First-principles data

NbCuGe in P4/nmm was studied in r2SCAN meta-GGA, where its EFG V_zz (Nb) equals -2.03 ×10²¹ V/m², its asymmetry parameter of the electric field gradient at Nb equals 0.00, its unsigned quadrupole coupling constant (QCC) of Nb equals 15.7 MHz, its frequency of the uppermost Nb NQR line equals 2.62 MHz, its EFG V_zz (Cu) equals 1.02 ×10²¹ V/m² and its asymmetry parameter of the electric field gradient at Cu equals 0.00.
K2YNpSe4 in P2/m was studied in r2SCAN+rVV10, where its depth of the other spin channel's band edge below the valence band maximum equals 1.65 eV and its fully spin-polarised energy range at the bottom of the conduction band equals 0.23 eV.
Within r2SCAN meta-GGA, Fe₂Ga₃ in P3̄m1 is found to have a real part of the dielectric function at 633 nm of 3.2 and an imaginary dielectric function ε_2(633 nm) of 20.
Within r2SCAN meta-GGA, Mg₈Au₂Ga in Immm is found to have a ħω_p of 5.59 eV, a square root of the mean-square Fermi velocity of 9.24 ×10⁵ m/s, a resistivity–mean free path product (ρλ) of 15.2 ×10⁻¹⁶ Ω m², a minimum plasma frequency of 5.26 eV, a maximum plasma frequency of 6.08 eV and a resistivity × MFP along the best axis of 13.2 ×10⁻¹⁶ Ω m².
Within r2SCAN+rVV10, C22H36CuN6O12 in P-1 is found to have an EFG V_zz (Cu) of -14.4 ×10²¹ V/m², an asymmetry parameter of the electric field gradient at Cu of 0.09, an unsigned quadrupole coupling constant (QCC) of Cu of 76.8 MHz and a frequency of the uppermost Cu NQR line of 38.5 MHz.
C7H12ClCuN5O6 in P-1 was studied in r2SCAN+rVV10, where its conduction-band density-of-states effective mass equals 8.4 m_0, its effective conduction band density of states (300 K) equals 6.1e+20 cm⁻³, its E(next same-spin CB) − E(lowest CB) equals 0.00 eV, its separation between the spin-up and spin-down conduction band minima equals 0.24 eV, its effective hole mass equals 48 m_0 and its m_dh* equals 13 m_0.
Ag₂Ga in Cmc2₁ was studied in r2SCAN meta-GGA, where its Ag 4d PDOS at E_F (states/eV/Ag atom) equals 0.049, its Ga 4s PDOS at E_F (states/eV/Ga atom) equals 0.083 and its Ga 4p PDOS at E_F (states/eV/Ga atom) equals 0.39.
Li2PuO4 in Pnma was studied in r2SCAN meta-GGA, where its volume equals 11 A^3/atom.